DFT results

Compound	Symmetry	System	Functional	Remark	Result	experiment
Al₂BAs₃	P3m1	neutral As-on-Al antisite defect (site 2 of 2), periodic cell with 24 atoms	HSE06	doubtful	net spin magnetic moment per cell 0.500 μB; highest spin moment of any atom 0.054 μB	-
AlGa₂P₂Sb	Imm2	neutral P self-interstitial, -2.25% biaxial strain in the (001) plane ({001} in the parent tetragonal cell), 30-atom supercell, referenced to the pure elements	MACE-MPA-0+D3(BJ) (machine-learned potential)	-	energy of formation 2.2 eV	-
Li₄SO₃	P3m1	-	r²SCAN	doubtful: the gap is so narrow that the bands may be inverted	hole effective mass (harmonic mean over directions) 0.715 m_e	-
SnSi₄C₅	P3m1	Sb on the Si site (site 1 of 4), 1/16 substitution	PBEsol	-	unit-cell edge length a 3.201 Å; c-axis lattice parameter 13.12 Å; average distance from the impurity site to the 4 nearest atoms 2.097 Å; volume change per atom 2.105 %	-
gallium aluminum oxide (Ga₃AlO₆)	Cm	neutral O vacancy (site 5 of 6), 30-site supercell, all Δμ = 0 relative to the elemental phases	PBE	-	energy of formation 5.3 eV	-
intermetallic CoFe(100) surface	Cmmm	8.5 Å thin film	PBE	-	surface energy γ 2.5 J/m^2	-
intermetallic La₅Pb₃	P6₃/mcm	Sr on the La site (8-fold site), 1/20 substitution	PBEsol	-	DOS near EF (about ±0.4 eV) 1.012 states/eV per atom	-
Ni2Cu3	Immm	(001) surface, 6.2 Å film	PBEsol	doubtful	DOS near EF (about ±0.2 eV) 1.047 states/eV per atom	-
delta-AuSn	P63/mmc	(11-20) surface, 4.3 Å film	LDA (VWN)	doubtful: it includes the strain energy of another functional's geometry	surface energy γ 0.8 J/m^2	-
δ-GaSe	-	free-standing 2D crystal, thickness of 4 layers	GLLB-SC	-	hole effective mass (harmonic mean over directions) 3.163 m_e	-
Nb2W2S7Se	Pm	neutral S vacancy (site 2 of 7), 24-atom cell	LDA	-	DOS near EF (about ±0.4 eV) 0.426 states/eV per atom	-
hafnium niobium oxide (Hf₃NbO₈)	Pmm2	neutral Hf vacancy (site 1 of 2), periodic cell with 24 atoms	PBE	doubtful	DOS near EF (about ±0.4 eV) 0.347 states/eV per atom	-
Th₂SiGeO₈	I4̄m2	-	LDA	-	electron effective mass 0.66 m_e	-
BaTa2O6	Pbam	-	HSE06@PBE	-	calculated band gap 4.7 eV	BaTa2O6 (orthorhombic): band gap = 4.1 eV
strontium calcium titanium oxide (SrCaTi₂O₆)	I4̄2m	(100)-oriented surface, 8.2 Å thin film	PBE	-	CBM depth below vacuum 3.6 eV	-
intermetallic V₂RuFe(110) surface	P4/mmm	4.1 Å thin film	PBEsol	doubtful	workfunction 4.7 eV	-